- bare β-Ga2O3(010), etch step *Ga + *OH + HCl(g) → *Ga-Cl + H2O(g) (HCl turning OH into H2O; once the site has reacted with 1 HCl), 1.37 nm² cell: transition-state theory on RPBE//r²SCAN+rVV10 (remark: not checked against measurements; a barrierless path may exist; the surface is metastable, as it has a lower form) decadic logarithm of the barrier-crossing frequency per vacant site in s⁻¹ from the gas at 1 Torr and 25 °C -3.3, decadic logarithm of the barrier-crossing frequency per vacant site in s⁻¹ from the gas at 1 Torr and 250 °C -0.8, decadic logarithm of the barrier-crossing frequency per vacant site in s⁻¹ from the gas at 1 Torr and 600 °C 0.6
- OH-terminated α-cristobalite SiO₂(101) with 4.9 OH nm⁻² as single silanols, reaction Al-O-H* + TiCl4 → Al-O-TiCl3* + HCl (next cycle's ligand exchange; following O-H* + AlMe3 → O-AlMe2* + CH4 and then O-AlMe2* + H2O → O-AlMe(OH)* + CH4 and then O-AlMe(OH)* + H2O → O-Al(OH)2* + CH4; the grafted Al is bonded to one O and one OH of the surface), 1.63 nm² cell: transition-state theory on r²SCAN+rVV10 (remark: this method missed its lab check on barriers; the starting surface has a lower form) log10 of the number of barrier crossings per second per free site from the gas at 1 Torr and 400 °C 4.4, log10 of the rate constant (s⁻¹) for reaction from the adsorbed state at 100 °C 5.1, log10 of the rate constant (s⁻¹) for reaction from the adsorbed state at 200 °C 6.9, log10 of the rate constant (s⁻¹) for reaction from the adsorbed state at 300 °C 8.0, log10 of the rate constant (s⁻¹) for reaction from the adsorbed state at 400 °C 8.8
- H-covered Ge(001)-2×1, reaction SnCl2(g) + H* → SnHCl2* (insertion in a surface bond) at a surface Ge atom, 2.56 nm² cell: transition-state theory on RPBE//r²SCAN+rVV10 (remark: not checked against measurements; a lower path may exist) log10 of the number of barrier crossings per second per free site from the gas at 1 Torr, 300 °C -11.9, log10 of the number of barrier crossings per second per free site from the gas at 1 Torr, 400 °C -9.9, log10 of the number of barrier crossings per second per free site from the gas at 1 Torr, 500 °C -8.4
- amorphous InGaZnO4 with 6.9 OH per nm², reaction O-SiHCl2* + H2O → O-SiHCl(OH)* + HCl (co-reactant's ligand exchange; following O-H* + SiHCl3 → O-SiHCl2* + HCl; the grafted Si is bonded to one O of the surface), 1.16 nm² cell: transition-state theory on RPBE//r²SCAN+rVV10 (remark: r2SCAN+rVV10 missed its lab check on barriers; a higher saddle may lie on the way; a lower path may exist; one patch of a glass that a learned potential made) log10 of the number of barrier crossings per second per free site from the gas at 1 Torr, 100 °C -15.1, log10 of the number of barrier crossings per second per free site from the gas at 1 Torr, 200 °C -11.7, log10 of the number of barrier crossings per second per free site from the gas at 1 Torr, 300 °C -9.5, log10 of the number of barrier crossings per second per free site from the gas at 1 Torr, 400 °C -7.9, log10 of the rate constant in s⁻¹ from the adsorbed state at 100 °C -6.9, log10 of the rate constant in s⁻¹ from the adsorbed state at 200 °C -2.9